DFT results

CrNb₃ in Fm-3m
functional: WC
calculated energy band gap: 0.00 eV

Ga₃InSb₄ in Pm, substitutional Si impurity at the Ga site (site 2 of 3), 1/12 substitution
functional: r²SCAN
remark: doubtful
energy of substitution: 1.36 eV

Ga₃Sr₃Si₂SbO₁₄ in P321, substitutional Cd impurity at the Ga site, with 16.7% cadmium
functional: HSE
lattice constant a: 8.314 Å
lattice constant c: 5.155 Å
average bond length at the dopant site (4 nearest neighbors): 2.116 Å
relative change in volume per atom: 1.903 %

CaSe₂O₅ (001) surface in C2/c, thickness t = 8.0 Å
functional: GGA-PBEsol
calculated minimum direct band gap: 3.656 eV

AlCo₆Mo in P-6m2, neutral Mo on the Co site (site 2 of 2), supercell size: 24 atoms
functional: GGA-PBEsol
mean outward displacement of first-shell atoms from the defect site: 0.045 Å
maximum change in position of a host atom: 0.137 Å

Na2CdPbO4 in P2/m
functional: r2SCAN+rVV10
calculated width of the largest electronic gap close to EF: 0.996 eV
calculated energy gap between occupied and unoccupied states: 0.996 eV

RbO₂ in C2/c
functional: r2SCAN-L
calculated energy band gap: 0.00 eV

Ti₂MgO₄ in I4₁/amd, substitutional Cd impurity at the Ti site, 1/8 substitution
functional: PBEsol+DMFT
largest lasting magnetic moment of any d shell in the paramagnetic regime: 0.888 μB
largest instantaneous d-electron local moment: 1.423 μB

Pd₃Ti₅ in P4/mmm, neutral Pd on the Ti site (site 3 of 3), Ti-rich case, periodic cell with 32 atoms
functional: r²SCAN
defect formation enthalpy ΔHf: 1.52 eV

CoPd in P-6m2, (11-20) surface, 5.3 Å film
functional: GGA-PBEsol
work function Φ: 4.76 eV

SrCuCo2F8 in Cmmm, (010) surface, 10.8 Å film
functional: HSE
EA: 4.87 eV

MgS2O7 in P-1
functional: HSE
lattice constant a: 4.941 Å
unit-cell parameter b: 6.937 Å
lattice constant c: 8.362 Å

Pt₇HfCa₂P₃ in I-4m2, neutral Hf on the Ca site, 26-atom host supercell, chemical potentials taken from the elemental phases
functional: r2SCAN+SOC
remark: doubtful: it includes the strain energy of another functional's geometry
defect formation enthalpy ΔHf: 1.56 eV

Sn₃PtRu₂Mg₃ (10-10) surface in P-62m, thickness t = 6.5 Å
functional: SevenNet-0 (machine-learned potential)
surface energy: 0.94 J/m2

AgPd₉Zr₂ in P4/mmm, substitutional Ni impurity at the Pd site (site 3 of 4), 1/18 substitution
functional: GGA-PBEsol
electronic density of states near the Fermi level (within about 0.4 eV): 0.650 states/eV per atom

Ta2NbSb in P42/mmc, neutral Ta-on-Sb antisite, 32-atom cell
functional: r²SCAN
electronic density of states near the Fermi level (within about 0.4 eV): 0.634 states/eV per atom